Computed values

| Compound | Space group | Method | Result |
|---|---|---|---|
| Cr2CuBiO8 | I-4m2 | r²SCAN+U | Cr 3d electron count per atom (filled states) 3.9; VBM-referenced center of mass of the occupied Cr 3d partial DOS -5.03 eV; O 2p electron count per atom (filled states) 4.7; VBM-referenced center of mass of the occupied O 2p partial DOS -3.64 eV |
| Rh2Mn | Pnma | DFT (r2SCAN) | Mn 3d electron count per atom (filled states) 5.5; centroid of the occupied Mn 3d PDOS (EF = 0) -3.00 eV; Rh 4d electron count per atom (filled states) 8.3; centroid of the occupied Rh 4d PDOS (EF = 0) -2.84 eV |
| huntite-type NdAl3B4O12 | - | DFT (r2SCAN) | Nd 5d electron count per atom (filled states) 1.1; VBM-referenced center of mass of the occupied Nd 5d partial DOS -3.15 eV; Al 3p electron count per atom (filled states) 0.7; VBM-referenced center of mass of the occupied Al 3p partial DOS -4.58 eV; B 2p electron count per atom (filled states) 1.0; VBM-referenced center of mass of the occupied B 2p partial DOS -4.76 eV |
| Y4GaTeS2 | P2/m | DFT (r2SCAN) | Y 4d electron count per atom (filled states) 2.1; centroid of the occupied Y 4d PDOS (EF = 0) -3.17 eV; Ga 4s electron count per atom (filled states) 1.2; centroid of the occupied Ga 4s PDOS (EF = 0) -6.13 eV; Ga 4p electron count per atom (filled states) 2.5; centroid of the occupied Ga 4p PDOS (EF = 0) -1.29 eV |
| Al5Ag7La | Imm2 | DFT (r2SCAN) | La 5d electron count per atom (filled states) 2.5; centroid of the occupied La 5d PDOS (EF = 0) -2.30 eV; La 4f electron count per atom (filled states) 0.1; centroid of the occupied La 4f PDOS (EF = 0) -2.44 eV; Ag 4d electron count per atom (filled states) 9.8; centroid of the occupied Ag 4d PDOS (EF = 0) -5.42 eV |
| AgRhY2C | P4/mmm | DFT (r2SCAN) | C 2p electron count per atom (filled states) 3.3; centroid of the occupied C 2p PDOS (EF = 0) -3.67 eV |
| PdPbBr5 | C2/c | r²SCAN+rVV10 | Pb 6s electron count per atom (filled states) 2.0; VBM-referenced center of mass of the occupied Pb 6s partial DOS -7.29 eV; Pb 6p electron count per atom (filled states) 1.3; Pd 4d electron count per atom (filled states) 8.7; VBM-referenced center of mass of the occupied Pd 4d partial DOS -3.37 eV; Br 4p electron count per atom (filled states) 5.3 |
| Rb3ErP2O8 | P-3m1 | DFT (r2SCAN) | O 2p electron count per atom (filled states) 5.1; VBM-referenced center of mass of the occupied O 2p partial DOS -2.38 eV |